First-principles data

Compound & Symmetry & Case & Theory & Remark & Electron affinity χ [eV] & measured \\
\hline
Li$_2$SnN$_2$(10$\bar{1}$1) & P$\bar{3}$m1, No. 164 & d$_{slab}$ = 10.1 Å & PBE0@PBE & - & 2.18 & - \\
GeCrTe3 & - & sheet & DFT (PBEsol) & - & 4.69 & - \\
In3GaTe2Se2 & C2 & (100) surface, 8.1 Å film & DFT (PBEsol) & doubtful: the cells may differ in a second way, such as a distortion that only some of them made, so their differences needn't come from the stated change & 4.50 & - \\
Al$_2$GaP$_2$As(010) & Imm2, No. 44 & d$_{slab}$ = 5.9 Å & RPBE+D3 & - & 4.83 & - \\
wurtzite aluminium nitride(10$\bar{1}$0) & P6$_3$mc, No. 186 & d$_{slab}$ = 8.1 Å & PBE0@PBE & - & 2.41 & AlN (wurtzite, P63mc): electron affinity = 1.9 eV (298 K) \\
3R-gallium monoselenide & - & nanosheet, number of layers: 1 & PBEsol+D3(BJ) & - & 3.64 & GaSe (phase not stated): electron affinity = 3.35 eV \\
In3PAs2 & P3m1 & (11-20) surface, 4.3 Å film & DFT (PBE) & - & 3.46 & - \\
ordered Mg$_{0.5}$Zn$_{0.5}$O(10$\bar{1}$0) & R$\bar{3}$m, No. 166 & d$_{slab}$ = 3.5 Å & r2SCAN meta-GGA & - & 3.63 & - \\
beta-trigermanium tetranitride(0001) & - & d$_{slab}$ = 7.8 Å & HSE06@PBE & - & 4.93 & - \\
ordered Hg$_{0.5}$Zn$_{0.5}$Se(11$\bar{2}$0) & P3m1, No. 156 & d$_{slab}$ = 8.3 Å & revPBE & - & 4.13 & - \\
Ge$_5$Si(010) & Imm2, No. 44 & H-terminated 6.1 Å slab & PW91 & - & 3.33 & - \\
ordered BiSbS$_{1.5}$Te$_{1.5}$ & - & neutral tellurium vacancy (site 1 of 3) in a sheet, supercell of 20 atoms & DFT (PBE) & doubtful & 5.32 & - \\